Calculated properties

compound	symmetry	system	functional	remark	result
β-silicon nitride	-	osmium replacing silicon, charge -1, spin 1/2, about Cs symmetry, nucleus: Os with 5 N at 1.89 to 2.46 Å, part of the defect and with the most spin	r²SCAN on HSE06 geometries	-	net spin within the atom's Voronoi cell 0.630 electrons
pristine AlN(10-10)	-	N atom (in C2H6N; bonded to 2 C, and to Al of the surface) of reacted HfCp(NMe2)3 (split into C9H17HfN2 (on Al and N) and C2H6N (on Al)), adsorbate coverage of 0.59 per nm²	r²SCAN ΔSCF on r²SCAN+rVV10 geometries	its lab check passed, but had no case like this; other products may be lower	EB(N 1s) (adsorbate-free surface E_vac = 0, calibrated to one experimental line) 402.27 eV; N 1s binding energy shift relative to the substrate peak 1.16 eV; N 1s CLS in the initial-state approximation, relative to the substrate peak 0.45 eV; final-state contribution to the N 1s core-level shift relative to the substrate peak 0.71 eV
F_O in amorphous Ga-Zn oxide (Ga:Zn = 1:1)	-	site-averaged	HISS	a learned potential made the glass; not checked against measurements; a lower hop is often missed; one hop doesn't show how mobile it is	minimum F jump barrier, charge state +1 1.71 eV
H at an interstitial site in amorphous In-Sn oxide (In:Sn = 9:1 at. ratio)	-	S4 (153-atom structural model)	HISS + transition-state theory with r²SCAN prefactors	a learned potential made the glass; the activation energy is too high, to judge by measurements on In-Ga-Zn oxides	log10 of the defect diffusion coefficient in cm²/s for charge state +1 at 100 °C -16.4; log10 of the defect diffusion coefficient in cm²/s for charge state +1 at 200 °C -13.2; log10 of the defect diffusion coefficient in cm²/s for charge state +1 at 300 °C -11.1; log10 of the defect diffusion coefficient in cm²/s for charge state +1 at 400 °C -9.7
c-indium(III) oxide	-	nitrogen replacing oxygen, M_tot = 1 μ_B at q = 0, M_tot = 0 μ_B at q = -1	HSE	-	mass-weighted lattice relaxation ΔQ between the 0 and -1 charge states 2.59 amu^½ Å; peak atomic displacement for the 0/-1 charge-state pair 0.21 Å
OsSi	Pm-3m	free-standing 1.25 nm thick (110) film, 6 atomic layers, 300 K, current along [1-10]	PBEsol on rescaled r²SCAN geometries	not checked against measurements	ballistic Landauer conductance per width 7.66 G₀/nm; specific ballistic conductance Gb/A 0.476 ×10¹⁵ S/m²; bulk-normalized ballistic conductance per area 1.01; conductivity normalised by its bulk value at the same constant τ 0.473
threefold-coordinated Si atom bonded to two Si and one O, close to the Al2O3/Si(001) interface	-	0.6 Å into the Si from interface 2, the lower (001) face of Si against Al2O3, total charge 0, reaction: Si-H + H2O → Si-OH + H2	RPBE	one path at one site in one model; not checked against measurements	energy of the initial state with respect to a lone neutral passivated site and a free H2O molecule 0.04 eV; transition-state energy relative to the isolated neutral passivated site and gas-phase H2O 1.20 eV; energy of the final state with respect to the neutral passivated site alone and a free H2O molecule -0.18 eV
SnF4 (001) surface	-	reaction Sn* + 4 F* + CF3COOH(g) → Sn vacancy + SnF3(CF3COO)(g) + HF(g) at a top Sn atom (originally bonded to 6 F), 1.65 nm² slab cell	rev-vdW-DF2//r²SCAN+rVV10	r2SCAN+rVV10 missed its lab check on which materials etch	overall reaction energy, normalised to the number of atoms removed 3.25 eV
amorphous oxide of In and Ga in the atomic ratio 1:5	-	Ga atom (bonded to 5 O; 3.46 Å from the defect) at interstitial H (charge -1; as a hydroxyl; nearest metals Ga at 2.3 Å, Ga at 2.7 Å, Ga at 2.7 Å, Ga at 2.7 Å and In at 2.8 Å)	HSE06 on r²SCAN geometries	such values missed their lab check; a learned potential made the glass; metals trap two of the electrons, and in HSE06 such forms are almost never as stable as charge +1; includes a lasting rearrangement of the glass	nuclear quadrupole coupling constant C_Q of ⁷¹Ga 26.1 MHz
titanium disilicide	No. 70	Mo randomly substituted for Ti, concentration 19% on the titanium sublattice, 6.2 per 100 sites overall	GGA-PBEsol	-	N(EF) 0.24 states/(eV atom)
interstitial Pt in amorphous Ru50Zr50	-	atom relaxed after insertion at the largest voids, unweighted mean over sites	r²SCAN	this method missed its lab check; a learned potential made the glass; single hops understate the barrier to diffusion	lowest single-hop migration barrier 1.26 eV
hydroxylated HfO2(-111) of the monoclinic phase, with 2.3 terminal and 2.3 bridging OH groups and 2.3 H2O per nm²	-	reaction O-H* + Hf(NEtMe)4 → O-Hf(NEtMe)3* + HNEtMe (first ligand exchange), A_cell = 1.31 nm²	rev-vdW-DF2//r²SCAN+rVV10	r2SCAN+rVV10 missed its lab check on barriers; other bonds change too	intrinsic activation energy (adsorbed state to transition state) 0.09 eV